Computed values

According to LDA, B3PAsSb (Cm, no. 8) has a conduction-band effective mass of 0.30 mₑ.

At the vdW-DF3-opt2 level, ordered In0.5Al0.5YN2 (I-4, no. 82) shows a conduction-band effective mass of 0.36 mₑ.

At the MS1 level, NaAg3TiSe4 (P-43m, no. 215) shows a conduction-band effective mass of 1.02 mₑ.

At the rMS-RPBEl level, ScGe2NbO8 (I-4) (remark: doubtful) shows a conduction-band effective mass of 2.10 mₑ.

At the HSE06 level, Sr2OsO6 (P-3) (remark: doubtful) shows a conduction-band effective mass of 0.96 mₑ.

At the r2SCAN level, ScGa4AlSb6 (P3m1, no. 156) (remark: doubtful) shows a conduction-band effective mass of 0.32 mₑ.

According to r²SCAN-L, K3Ag3Bi2 (R-3m, no. 166) has a conduction-band effective mass of 0.25 mₑ.

According to r2SCAN, potassium hexafluorotantalate(V) (KTaF6) (Fm-3m, no. 225) (remark: doubtful) has a conduction-band effective mass of 8.00 mₑ.

According to r²SCAN+rVV10+SOC, MgSc2Te4 (R-3m) has a conduction-band effective mass of 0.59 mₑ.

According to r2SCAN, SrInAlTe4 (P4/nbm) has a conduction-band effective mass of 0.24 mₑ.

According to r²SCAN+D3(BJ), SrLa2O4 (C2/m, no. 12) (remark: doubtful) has a conduction-band effective mass of 0.77 mₑ.

At the PBEsol level, Na2La2Se3S (Cm) (remark: doubtful) shows a conduction-band effective mass of 0.59 mₑ.

At the WC level, MgCdNb2S7 (C2, no. 5) (remark: doubtful: the gap is so narrow that the bands may be inverted) shows a conduction-band effective mass of 0.33 mₑ.

At the r²SCAN+D3(BJ) level, Ga2Si4O11 (P-1, no. 2) shows a conduction-band effective mass of 0.50 mₑ.

According to r2SCAN, Sr3SiO (Imma) has a conduction-band effective mass of 0.13 mₑ.

At the PBEsol level, Rb2TiCl4Br2 (I4/mmm, no. 139) (remark: doubtful) shows a conduction-band effective mass of 1.98 mₑ.